DFT results

Within LDA, FeAlSn [I4mm] (remark: doubtful: it includes the strain energy of another functional's geometry) is found to have a formation energy of -0.03 eV per atom.
Sn3GeSi10 [R3m] was studied in PBEsol, where its formation energy equals 0.11 eV per atom.
Within vdW-DF-C09, Cu1 Pb1 Sr1 [No. 194] is found to have a formation energy of -0.28 eV per atom.
Within PET-MAD-S 1.6 (machine-learned potential), C4 Mo1 Si1 W2 [No. 156] (P3m1 site ordering, fraction of unlike pairs = 30%) is found to have a formation energy of 0.32 eV per atom.
Bi1 Ca1 P1 Sr2 [No. 123] was studied in r2SCAN, where its formation energy equals -1.11 eV per atom.
Within r2SCAN, WCo2Cu [I4/mmm] is found to have a formation energy of 0.18 eV per atom.
Within LDA, F6 Fe1 Tl1 [No. 148] (remark: doubtful: it includes the strain energy of another functional's geometry) is found to have a formation energy of -2.08 eV per atom.
Cs1 O3 Ru1 [No. 166] was studied in SCAN (remark: doubtful: it includes the strain energy of another functional's geometry), where its formation energy equals -1.38 eV per atom.
As3 Cs1 Mg2 Pb2 [No. 47] was studied in vdW-DF (remark: doubtful: it includes the strain energy of another functional's geometry), where its formation energy equals -0.34 eV per atom.
Within PET-MAD-S 1.6 (machine-learned potential), NaLuRhSb [P4222] is found to have a formation energy of -0.49 eV per atom.
Within LDA, Hf1 O1 Ti3 [No. 221] is found to have a formation energy of -1.29 eV per atom.
ordered AsSe1.5S0.5 [No. 8] was studied in LDA (remark: doubtful: it includes the strain energy of another functional's geometry), where its formation energy equals -0.08 eV per atom.